Simulation summary

Within r²SCAN, intermetallic Zr₅In₁₂Sn₃ (I4/m) is found to have a theoretical density of 8.12 g/cm3, an energy relative to competing phases of 23 meV/atom, an atomization energy per atom of 3.67 eV per atom and a Fermi-level density of states of 0.22 per eV per atom.

Within r²SCAN, intermetallic Ti₃Os₂Bi₂ (I4/mmm) is found to have a theoretical density of 11.15 g/cm3, an energy relative to competing phases of 89 meV/atom, an atomization energy per atom of 5.42 eV per atom and a Fermi-level density of states of 0.18 per eV per atom.

Li₄Cr₅F₃₀ (lithium chromium fluoride) (P1̄) was studied in r²SCAN+U+rVV10, where its theoretical density equals 3.27 g/cm3 and its energy relative to competing phases equals 2 meV/atom.

Within r²SCAN+rVV10, PbY7Bi8Te24 (R3m) is found to have a theoretical density of 6.59 g/cm3, an energy relative to competing phases of 52 meV/atom, an atomization energy per atom of 3.69 eV per atom and a Fermi-level density of states of 0.16 per eV per atom.